Calculated properties

PdRhLa3 (P-1) | DFT-r2SCAN | La 5d contribution to N(E_F) in states per eV per La atom 1.01 | La 4f contribution to N(E_F) in states per eV per La atom 0.088 | Rh 4d contribution to N(E_F) in states per eV per Rh atom 0.20 | Pd 4d contribution to N(E_F) in states per eV per Pd atom 0.12
CuNi2Sc2 (P4/mbm) | DFT-r2SCAN | Sc 3d contribution to N(E_F) in states per eV per Sc atom 0.78 | Ni 3d contribution to N(E_F) in states per eV per Ni atom 0.37 | Cu 3d contribution to N(E_F) in states per eV per Cu atom 0.10
Cu14IrNi (Amm2) | DFT-r2SCAN | Ni 3d contribution to N(E_F) in states per eV per Ni atom 1.44 | Ir 5d contribution to N(E_F) in states per eV per Ir atom 1.25 | Cu 3d contribution to N(E_F) in states per eV per Cu atom 0.14
ZrPtAu (I4mm) | DFT-r2SCAN | Zr 4d contribution to N(E_F) in states per eV per Zr atom 0.54 | Pt 5d contribution to N(E_F) in states per eV per Pt atom 0.13 | Au 5d contribution to N(E_F) in states per eV per Au atom 0.034
GdCdGa (P-62m) | DFT-r2SCAN | Gd 5d contribution to N(E_F) in states per eV per Gd atom 0.22 | Gd 4f contribution to N(E_F) in states per eV per Gd atom 0.011 | Cd 4d contribution to N(E_F) in states per eV per Cd atom 0.004 | Ga 4s contribution to N(E_F) in states per eV per Ga atom 0.002 | Ga 4p contribution to N(E_F) in states per eV per Ga atom 0.095
ZnRh5Y2Ge2 (P4/mbm) | DFT-r2SCAN | Y 4d contribution to N(E_F) in states per eV per Y atom 0.15 | Rh 4d contribution to N(E_F) in states per eV per Rh atom 0.18 | Zn 3d contribution to N(E_F) in states per eV per Zn atom 0.004 | Ge 4s contribution to N(E_F) in states per eV per Ge atom 0.024 | Ge 4p contribution to N(E_F) in states per eV per Ge atom 0.11
InV3C (Cmcm) | DFT-r2SCAN | V 3d contribution to N(E_F) in states per eV per V atom 0.50 | In 5s contribution to N(E_F) in states per eV per In atom 0.013 | In 5p contribution to N(E_F) in states per eV per In atom 0.093 | C 2p contribution to N(E_F) in states per eV per C atom 0.025
ScIr2PdB (P4/mmm) | DFT-r2SCAN | Sc 3d contribution to N(E_F) in states per eV per Sc atom 0.039 | Ir 5d contribution to N(E_F) in states per eV per Ir atom 0.10 | Pd 4d contribution to N(E_F) in states per eV per Pd atom 0.17 | B 2p contribution to N(E_F) in states per eV per B atom 0.086
Ni3La4Ge12 (Pmm2) | DFT-r2SCAN | La 5d contribution to N(E_F) in states per eV per La atom 0.41 | La 4f contribution to N(E_F) in states per eV per La atom 0.059 | Ni 3d contribution to N(E_F) in states per eV per Ni atom 0.32 | Ge 4s contribution to N(E_F) in states per eV per Ge atom 0.020 | Ge 4p contribution to N(E_F) in states per eV per Ge atom 0.18
Au3PtBa2Sb4 (P-4m2) | r²SCAN+rVV10 | Ba 5d contribution to N(E_F) in states per eV per Ba atom 0.31 | Pt 5d contribution to N(E_F) in states per eV per Pt atom 0.44 | Au 5d contribution to N(E_F) in states per eV per Au atom 0.12 | Sb 5s contribution to N(E_F) in states per eV per Sb atom 0.036 | Sb 5p contribution to N(E_F) in states per eV per Sb atom 0.48
Ga3Co2Ca3 (C2/m) | DFT-r2SCAN | Ca 3d contribution to N(E_F) in states per eV per Ca atom 0.22 | Co 3d contribution to N(E_F) in states per eV per Co atom 0.63 | Ga 4s contribution to N(E_F) in states per eV per Ga atom 0.033 | Ga 4p contribution to N(E_F) in states per eV per Ga atom 0.42
YRh2Pt (R-3m) | DFT-r2SCAN | Y 4d contribution to N(E_F) in states per eV per Y atom 0.17 | Rh 4d contribution to N(E_F) in states per eV per Rh atom 0.59 | Pt 5d contribution to N(E_F) in states per eV per Pt atom 0.28
NiSrP (P63/mmc) | DFT-r2SCAN | Sr 4d contribution to N(E_F) in states per eV per Sr atom 0.25 | Ni 3d contribution to N(E_F) in states per eV per Ni atom 1.12 | P 3p contribution to N(E_F) in states per eV per P atom 0.56
MnBeTlTe3 (Cmcm) | r²SCAN+rVV10 | Tl 6s contribution to N(E_F) in states per eV per Tl atom 0.078 | Tl 6p contribution to N(E_F) in states per eV per Tl atom 0.12 | Mn 3d contribution to N(E_F) in states per eV per Mn atom 0.26 | Te 5s contribution to N(E_F) in states per eV per Te atom 0.010 | Te 5p contribution to N(E_F) in states per eV per Te atom 0.51
SnGa3Ag2 (Cmcm) | DFT-r2SCAN | Ag 4d contribution to N(E_F) in states per eV per Ag atom 0.068 | Ga 4s contribution to N(E_F) in states per eV per Ga atom 0.095 | Ga 4p contribution to N(E_F) in states per eV per Ga atom 0.33 | Sn 5s contribution to N(E_F) in states per eV per Sn atom 0.059 | Sn 5p contribution to N(E_F) in states per eV per Sn atom 0.43
Ga2Au3Pd3 (P-62m) | DFT-r2SCAN | Pd 4d contribution to N(E_F) in states per eV per Pd atom 0.38 | Au 5d contribution to N(E_F) in states per eV per Au atom 0.14 | Ga 4s contribution to N(E_F) in states per eV per Ga atom 0.10 | Ga 4p contribution to N(E_F) in states per eV per Ga atom 0.59
TiRh2P12 (C2/c) | DFT-r2SCAN | Ti 3d contribution to N(E_F) in states per eV per Ti atom 0.59 | Rh 4d contribution to N(E_F) in states per eV per Rh atom 0.11 | P 3p contribution to N(E_F) in states per eV per P atom 0.081
CoYbEu2C4 (C2/m) | DFT-r2SCAN | Eu 5d contribution to N(E_F) in states per eV per Eu atom 0.33 | Eu 4f contribution to N(E_F) in states per eV per Eu atom 0.66 | Yb 5d contribution to N(E_F) in states per eV per Yb atom 0.27 | Yb 4f contribution to N(E_F) in states per eV per Yb atom 1.27 | Co 3d contribution to N(E_F) in states per eV per Co atom 0.46 | C 2p contribution to N(E_F) in states per eV per C atom 0.12
AlIr2LaB (Cmcm) | DFT-r2SCAN | La 5d contribution to N(E_F) in states per eV per La atom 0.57 | La 4f contribution to N(E_F) in states per eV per La atom 0.077 | Ir 5d contribution to N(E_F) in states per eV per Ir atom 0.43 | Al 3p contribution to N(E_F) in states per eV per Al atom 0.41 | B 2p contribution to N(E_F) in states per eV per B atom 0.27
Ir6CoFe5 (C2/m) | DFT-r2SCAN | Fe 3d contribution to N(E_F) in states per eV per Fe atom 0.36 | Co 3d contribution to N(E_F) in states per eV per Co atom 0.55 | Ir 5d contribution to N(E_F) in states per eV per Ir atom 0.61
La4RuIr2 (C2/m) | DFT-r2SCAN | La 5d contribution to N(E_F) in states per eV per La atom 0.54 | La 4f contribution to N(E_F) in states per eV per La atom 0.051 | Ru 4d contribution to N(E_F) in states per eV per Ru atom 0.18 | Ir 5d contribution to N(E_F) in states per eV per Ir atom 0.17
VCrC2 (R-3m) | DFT-r2SCAN | V 3d contribution to N(E_F) in states per eV per V atom 0.57 | Cr 3d contribution to N(E_F) in states per eV per Cr atom 0.42 | C 2p contribution to N(E_F) in states per eV per C atom 0.10
Zn3La4Si (P4/mmm) | DFT-r2SCAN | La 5d contribution to N(E_F) in states per eV per La atom 1.23 | La 4f contribution to N(E_F) in states per eV per La atom 0.15 | Zn 3d contribution to N(E_F) in states per eV per Zn atom 0.016 | Si 3p contribution to N(E_F) in states per eV per Si atom 0.53
GaIn (Pmmn) | DFT-r2SCAN | In 5s contribution to N(E_F) in states per eV per In atom 0.13 | In 5p contribution to N(E_F) in states per eV per In atom 0.24 | Ga 4s contribution to N(E_F) in states per eV per Ga atom 0.097 | Ga 4p contribution to N(E_F) in states per eV per Ga atom 0.30
Pd8SbAs2 (C2/m) | DFT-r2SCAN | Pd 4d contribution to N(E_F) in states per eV per Pd atom 0.24 | Sb 5s contribution to N(E_F) in states per eV per Sb atom 0.081 | Sb 5p contribution to N(E_F) in states per eV per Sb atom 0.32 | As 4s contribution to N(E_F) in states per eV per As atom 0.045 | As 4p contribution to N(E_F) in states per eV per As atom 0.42
EuPt2As2 (P4/nmm) | DFT-r2SCAN | Eu 5d contribution to N(E_F) in states per eV per Eu atom 0.42 | Eu 4f contribution to N(E_F) in states per eV per Eu atom 1.08 | Pt 5d contribution to N(E_F) in states per eV per Pt atom 0.44 | As 4s contribution to N(E_F) in states per eV per As atom 0.080 | As 4p contribution to N(E_F) in states per eV per As atom 0.44
ZnAs (P-1) | DFT-r2SCAN | Zn 3d contribution to N(E_F) in states per eV per Zn atom 0.002 | As 4s contribution to N(E_F) in states per eV per As atom 0.007 | As 4p contribution to N(E_F) in states per eV per As atom 0.064
Zn4Au2Ag3 (C2/m) | DFT-r2SCAN | Ag 4d contribution to N(E_F) in states per eV per Ag atom 0.038 | Au 5d contribution to N(E_F) in states per eV per Au atom 0.057 | Zn 3d contribution to N(E_F) in states per eV per Zn atom 0.005
NiTaTi (Fmmm) | DFT-r2SCAN | Ti 3d contribution to N(E_F) in states per eV per Ti atom 1.32 | Ta 5d contribution to N(E_F) in states per eV per Ta atom 0.91 | Ni 3d contribution to N(E_F) in states per eV per Ni atom 0.32
Mg3AuZn2 (P4/mmm) | DFT-r2SCAN | Au 5d contribution to N(E_F) in states per eV per Au atom 0.043 | Zn 3d contribution to N(E_F) in states per eV per Zn atom 0.004
La3Si5 (P-62c) | DFT-r2SCAN | La 5d contribution to N(E_F) in states per eV per La atom 0.49 | La 4f contribution to N(E_F) in states per eV per La atom 0.067 | Si 3p contribution to N(E_F) in states per eV per Si atom 0.17
Cu4Ni15Ta (P4/mmm) | DFT-r2SCAN | Ta 5d contribution to N(E_F) in states per eV per Ta atom 0.39 | Ni 3d contribution to N(E_F) in states per eV per Ni atom 0.75 | Cu 3d contribution to N(E_F) in states per eV per Cu atom 0.24